Computed values

Task: estimate the r2SCAN result for ZrIrSi (P-62m).
Answer: ρ_calc 10.80 g/cm³, average nearest-neighbor distance 2.576 angstrom, a 6.459 angstrom, lattice parameter c 3.976 angstrom and mean bond length between the Ir site and its 12 nearest neighbours 2.819 angstrom

Task: estimate the SG4 result for hexagonal zinc telluride (ZnTe) (P6_422).
Answer: electron effective mass 0.06 m₀
Experimentally, ZnTe (F-43m) has an electron mass of 0.124 m_e (conduction band edge).

Task: estimate the PBEsol result for rhombohedral Ge3AsO4F3 (R3) (pressurized to 8 GPa).
Answer: V/N 12.9 A^3/atom

Task: estimate the r2SCAN result for triclinic calcium titanium nitride Ca4TiN4 (P-1) (uniaxial strain ∥ [001]: -1%).
Answer: electron effective mass 0.54 m₀

Q: What does PBEsol give for CaZn3In (I4mm)?
A: The V/N is 20.2 A^3/atom.

Task: estimate the LDA result for triclinic C20H10Cl8O4 (P-1) (remark: doubtful).
Answer: electron effective mass 1.94 m₀

Q: What does r2SCAN-L give for hexagonal NbCo2 intermetallic (P6_3/mmc) ((0001) in-plane biaxial strain of +1.6%)?
A: The DOS near EF (about ±0.4 eV) is 1.430 states/eV per atom, the near-EF spin polarization is -10.76 % and the highest spin magnetic moment among all atomic sites is 1.245 Bohr magnetons.

Q: What does r2SCAN give for tetragonal titanium molybdenum nitride TiMoN (I4_1md) (uniaxial strain ∥ [110]: +1%)?
A: The DOS near EF (about ±0.2 eV) is 0.691 states/eV per atom, the energy difference ΔE with respect to the unstrained lattice is 1.073 meV atom⁻¹ and the uniaxial stress (tension positive) is 2.944 GPa.

Task: estimate the r2SCAN result for trigonal Zn2BeSe2Te (P3m1).
Answer: hole conductivity effective mass (directional harmonic mean) 0.335 m₀

Task: estimate the HSE06 result for trigonal lanthanum yttrium scandium selenide La2Y3ScSe9 (P3m1).
Answer: theoretical minimum direct band gap 2.034 eV

Q: What does HSE06+D3(BJ) give for tetragonal tellurium (Te) (P4_1)?
A: The theoretical minimum direct band gap is 1.070 eV.
Measurements on Te (P3121) find a band gap of 0.33 eV (298 K).

Q: What does PBEsol give for trigonal magnesium mercury zinc telluride Mg3HgZn4Te8 (P3m1)?
A: The electron effective mass is 0.08 m₀.

Task: estimate the SevenNet-l3i5 (machine-learned potential) result for tetragonal nickel germanide Ni8Ge (I4/mmm).
Answer: shear modulus (VRH average) 67.57 GPa, E_Hill 181.9 GPa, C11 319.6 GPa, C12 111.4 GPa, C13 168.9 GPa and C33 239.7 GPa

Q: What does HSE06 give for stannite-type CdCu2GeTe4?
A: The theoretical minimum direct band gap is 0.746 eV.

Task: estimate the WC result for CaLaPt2Ni6B2 (P6/mmm).
Answer: DOS near EF (about ±0.4 eV) 0.459 states/eV per atom

Q: What does PBEsol+DMFT give for Pb2FeTaO6 (Pmm2) (+2% uniaxial strain along [001]) (remark: not the ground state)?
A: The maximum long-time d-shell magnetic moment in the paramagnetic phase is 4.678 Bohr magnetons and the largest equal-time local magnetic moment of any d shell is 4.707 Bohr magnetons.